HfSnS2Te2 (P2/m) by r²SCAN+D3(BJ) → D(E) averaged from about 0.2 eV below to about 0.2 eV above E_F 0.152 states/eV per atom
PdAu₂Zn₂ (R3̄m) by HSE06 hybrid DFT → D(E) averaged from about 0.2 eV below to about 0.2 eV above E_F 0.184 states/eV per atom
Hf₃ZrS₄Te₄ (Pm), nanosheet, 1L by rev-vdW-DF2 → D(E) averaged from about 0.2 eV below to about 0.2 eV above E_F 0.135 states/eV per atom
CaAuZn₂ (Cmcm), (001) face, thickness t = 10.2 Å by HSE06 hybrid DFT (remark: doubtful) → D(E) averaged from about 0.2 eV below to about 0.2 eV above E_F 0.372 states/eV per atom
Y₂ScGe₂ (P4/mbm), (101) face, thickness t = 9.1 Å by HSE06 hybrid DFT → D(E) averaged from about 0.2 eV below to about 0.2 eV above E_F 0.474 states/eV per atom
La₃Sb (Pm3̄m), (111) face, thickness t = 8.5 Å by r²SCAN+SOC → D(E) averaged from about 0.2 eV below to about 0.2 eV above E_F 1.385 states/eV per atom
Mn₂Ir, slab cut parallel to the (010) plane, about 7 Å thick, with platinum in place of the outermost iridium by HSE06 hybrid DFT → D(E) averaged from about 0.2 eV below to about 0.2 eV above E_F 0.444 states/eV per atom, spin polarisation near the Fermi level -18.01 %, largest on-site spin moment 4.301 μB
Mo2As3 (P21/m), (001) surface, 8.6 Å film by HSE06 hybrid DFT → D(E) averaged from about 0.2 eV below to about 0.2 eV above E_F 0.402 states/eV per atom
Sr2CaAg6, (10-10) film, about 7 Å thick ({11-20} on the underlying hexagonal axes), with Cd for the outermost Ag by HSE06 hybrid DFT (remark: doubtful) → D(E) averaged from about 0.2 eV below to about 0.2 eV above E_F 0.425 states/eV per atom
Sc₅AuAl₄ (P4/mmm), (101) face, thickness t = 9.9 Å by DFT-LDA → D(E) averaged from about 0.2 eV below to about 0.2 eV above E_F 0.844 states/eV per atom
Ba₄Mg₅Y, slab cut parallel to the (110) plane, approximately 12 Å thick, indexed in the ordered unit cell, with Ca on the outermost Ba sites by HSE06 hybrid DFT → D(E) averaged from about 0.2 eV below to about 0.2 eV above E_F 0.828 states/eV per atom
Cr₈N (P4₂/mnm), (100) face, thickness t = 16.5 Å by HSE12 → D(E) averaged from about 0.2 eV below to about 0.2 eV above E_F 0.443 states/eV per atom
Zr3Fe2Ir (P4/mmm), (110) surface, 4.5 Å film by DFT-LDA → D(E) averaged from about 0.2 eV below to about 0.2 eV above E_F 1.297 states/eV per atom, spin polarisation near the Fermi level -43.61 %, largest on-site spin moment 1.633 μB
TaAl (I41/amd), (110) surface, 11.1 Å film by r²SCAN+SOC → D(E) averaged from about 0.2 eV below to about 0.2 eV above E_F 0.648 states/eV per atom
B1 CrN, (001) face, thickness t = 6.1 Å by DFT-LDA (remark: not the ground state) → D(E) averaged from about 0.2 eV below to about 0.2 eV above E_F 0.931 states/eV per atom, spin polarisation near the Fermi level 28.41 %, largest on-site spin moment 1.677 μB, magnetocrystalline anisotropy energy (positive for an easy axis) 0.013 meV per atom, magnetocrystalline anisotropy constant times film thickness, K·t (positive for an easy axis) 0.155 mJ/m², M_orb for the most magnetic atomic species -0.027 μB
Ca₃Ni₂Ga₃ (C2/m), (010) face, thickness t = 8.2 Å by r2SCAN meta-GGA → D(E) averaged from about 0.2 eV below to about 0.2 eV above E_F 0.485 states/eV per atom